Calculated properties

crystal & case & theory & remark & result \\
\hline
non-crystalline In-Zn oxide of metal composition In:Zn = 1:3 & O atom (bonded to 4 Zn; 3.83 Å from the defect) at interstitial H (charge -1; as a hydroxyl; nearest metals Zn at 2.2 Å, Zn at 2.3 Å, Zn at 2.4 Å, Zn at 2.6 Å and In at 2.8 Å) & DFT-r2SCAN & such values missed their lab check; a learned potential made the glass; it may ionize in a larger cell; metals trap two of the electrons, and in HSE06 such forms are almost never as stable as charge +1 & ¹⁷O QCC (C_Q) 1.79 MHz; asymmetry parameter η of the electric field gradient tensor 0.79 \\
reaction Al(Me-amd)I* → AlI* + Me-amd* on Al-terminated θ-CuAl2(001) & Me-amd: N,N'-dimethylacetamidinate & harmonic transition-state theory on r2SCAN+rVV10//rev-vdW-DF2 & the same calculation in rev-vdW-DF2 missed its lab check on barriers & log10 of the forward rate constant in s⁻¹ at 200 °C 8.3; log10 of the forward rate constant in s⁻¹ at 300 °C 9.3; log10 of the forward rate constant in s⁻¹ at 400 °C 10.0; base-10 logarithm of the per-site reverse rate constant in s⁻¹ at 300 °C and unit coverages 10.4 \\